DFT results

1. magnesia, S on the O site (SO), net spin 1 μB at charge +1 and 0 μB at charge 0: HSE06 (remark: the carrier changes its orbital on the way; such barriers missed their lab check, and real ones can be far lower) Marcus barrier for valence-band hole capture by the 0 charge state 0.03 eV
2. clean Si(001)-2×1, reaction Si3H8(g) → Si3H7* + H* (dissociative adsorption) at the two atoms of one dimer (bare Si and bare Si), 2.36 nm² cell: transition-state theory on r2SCAN+rVV10 (remark: this method missed its lab check on barriers; a lower path may exist) log10 of the rate coefficient in s⁻¹ for crossing the barrier out of the adsorbed state at 800 °C 10.8, log10 of the rate coefficient in s⁻¹ for crossing the barrier out of the adsorbed state at 1000 °C 10.9
3. the gas-phase dissociation Mn(OH)(CO)3⁻ → Mn(CO)3⁻ + OH: ωB97M-V//ωB97X-D3(BJ) (remark: not checked against measurements; the double hybrid and the other functionals disagree; a ground state's spin is unsure; spin-contaminated) dissociation energy at 0 K 4.42 eV
4. cubic copper (Fm-3m), substitutional-interstitial W-H pair (W on the Cu site), 108-site supercell: r2SCAN (remark: not checked against measurements) binding energy (most stable structure identified, positive for attraction and negative for repulsion) 0.142 eV
5. reaction H2O2 + W(O)2(OH)(OW(O)2(OH)) → W(O)2(OH)2 + W(O)2(OH)(OOH) in aqueous solution, undissociated molecules at 1 mol/L in pure water, no explicit solvent: DLPNO-CCSD(T)/CBS//B3LYP-D4 plus ωB97M-V/SMD solvation (remark: checked against only a few measurements) Δ_rG(25 °C) 23.8 kJ mol⁻¹
6. gaseous FeCp(NH2)⁺, quartet, cation of: amido(cyclopentadienyl)iron: r2SCAN-D4//ωB97X-D3(BJ) (remark: a structure keeps a stray imaginary mode) ΔE_elec (doublet − quartet) 0.23 eV, electronic energy of the sextet state with respect to the quartet state 0.35 eV
7. unsupported (111) nanosheet comprising 5 cationic layers of m-HfO2 (P21/c), with 4 HF taken up on each face per 49 Å² cell: one-shot HSE06 on r2SCAN+rVV10 orbitals and geometries (remark: this method missed its lab check; sensitive to the arrangement of H; the k-mesh can miss a band edge) bulk-referenced ionization potential (average of the two surfaces) 8.58 eV
8. reaction SiH2Br* → SiHBr* + H* on Si-terminated ZrSi2(021) (axes c < a < b): harmonic transition-state theory on r2SCAN+rVV10//rev-vdW-DF2 (remark: the same calculation in rev-vdW-DF2 missed its lab check on barriers) log₁₀ of the forward rate constant k_f (s⁻¹) at 200 °C 7.3, log₁₀ of the forward rate constant k_f (s⁻¹) at 300 °C 8.3, log₁₀ of the forward rate constant k_f (s⁻¹) at 400 °C 9.0, log10(k_rev/s⁻¹) at 300 °C, per site at unit coverages 4.2
9. Σ57 (227)[1-10] symmetric tilt grain boundary in fcc Ir: r2SCAN r_max of interstitial sites (site centre to nearest nucleus) 2.14 Å
10. (Ca, Hf)-codoped w-AlN with Ca on 8.33% and Hf on 8.33% of cation sites, stress-free, one quasi-random Al40Ca4Hf4N48 cell, single domain: PBEsol (remark: not checked against measurements) piezoelectric modulus e33 1.83 C/m², piezoelectric modulus e31 -0.68 C/m², piezoelectric modulus e15 -0.36 C/m², clamped-film piezoelectric coefficient e31,f -1.48 C/m²
11. SiOCH model surface of methylated a-SiO2 (2.8 Si-CH3/nm², 1.4 OH/nm²), hexamethyldisilazane adsorbed, 1.45 nm² cell: r2SCAN+rVV10 (remark: not checked against measurements; one patch of a glass that a learned potential made; the slab may have a lower form) molecular E_ads, negative for exothermic adsorption -0.98 eV
12. reaction CN* → C* + N* on Si-terminated C49-TiSi2(021) (axes a < c < b): harmonic transition-state theory on rev-vdW-DF2 (remark: this method missed its lab check on barriers) log₁₀ of the forward rate constant k_f (s⁻¹) at 200 °C 6.3, log₁₀ of the forward rate constant k_f (s⁻¹) at 300 °C 7.5, log₁₀ of the forward rate constant k_f (s⁻¹) at 400 °C 8.4, log10(k_rev/s⁻¹) at 300 °C, per site at unit coverages -4.3